Calculated properties

At the r2SCAN level, a (001)-oriented surface of Hf<sub>2</sub>AgCd in P4mm shows an adsorption energy of H2O by r2SCAN of -0.31 eV, an adsorption energy of NH3 by r2SCAN of -0.45 eV and an adsorption energy of H2O less that of NH3 by r2SCAN of 0.136 eV. According to r2SCAN, the (01-12) surface of Er2Rh3Ge in R-3m has an adsorption energy of H2O by r2SCAN of -1.21 eV, an adsorption energy of NH3 by r2SCAN of -1.25 eV and an adsorption energy of H2O less that of NH3 by r2SCAN of 0.038 eV. At the r2SCAN level, a (0001)-oriented surface of SrNi<sub>3</sub>Ge<sub>2</sub> in P6<sub>3</sub>/mmc shows an adsorption energy of H2O by r2SCAN of -1.08 eV, an adsorption energy of NH3 by r2SCAN of -0.78 eV and an adsorption energy of H2O less that of NH3 by r2SCAN of -0.295 eV. At the r2SCAN level, a (10-10)-oriented surface of Ru<sub>7</sub>B<sub>3</sub> in P6<sub>3</sub>mc shows an adsorption energy of H2O by r2SCAN of -0.77 eV, an adsorption energy of NH3 by r2SCAN of -1.26 eV and an adsorption energy of H2O less that of NH3 by r2SCAN of 0.488 eV. According to r2SCAN, a (210)-oriented surface of TmRuZn in Pnma (slab: large) has an adsorption energy of H2O by r2SCAN of -0.91 eV, an adsorption energy of NH3 by r2SCAN of -1.06 eV and an adsorption energy of H2O less that of NH3 by r2SCAN of 0.149 eV. At the r2SCAN level, a (131)-oriented surface of ThCuAl<sub>2</sub> in Cmcm shows an adsorption energy of H2O by r2SCAN of -0.90 eV, an adsorption energy of NH3 by r2SCAN of -1.04 eV and an adsorption energy of H2O less that of NH3 by r2SCAN of 0.148 eV. At the r2SCAN level, the (010) surface of Ni5(PO4)4 in P-1 (slab: large) shows an adsorption energy of H2O by r2SCAN of -1.40 eV. At the r2SCAN level, tetragonal W<sub>5</sub>Si<sub>3</sub> shows an adsorption energy of H2O by r2SCAN of -0.95 eV. According to r2SCAN, a (110)-oriented surface of ZrCoNi in Imma has an adsorption energy of H2O by r2SCAN of -1.11 eV, an adsorption energy of NH3 by r2SCAN of -1.28 eV and an adsorption energy of H2O less that of NH3 by r2SCAN of 0.174 eV. At the r2SCAN level, a (112)-oriented surface of Ir<sub>2</sub>HfIn in I4/mmm shows an adsorption energy of H2O by r2SCAN of -0.95 eV, an adsorption energy of NH3 by r2SCAN of -1.20 eV and an adsorption energy of H2O less that of NH3 by r2SCAN of 0.249 eV. According to r2SCAN, W<sub>4</sub>Mo<sub>5</sub> in I4/mmm has an adsorption energy of H2O by r2SCAN of -0.63 eV, an adsorption energy of NH3 by r2SCAN of -1.02 eV and an adsorption energy of H2O less that of NH3 by r2SCAN of 0.383 eV. According to r2SCAN, a (2-1-11)-oriented surface of MoAlGe in P3<sub>2</sub>12 has an adsorption energy of H2O by r2SCAN of -0.63 eV, an adsorption energy of NH3 by r2SCAN of -1.05 eV and an adsorption energy of H2O less that of NH3 by r2SCAN of 0.416 eV.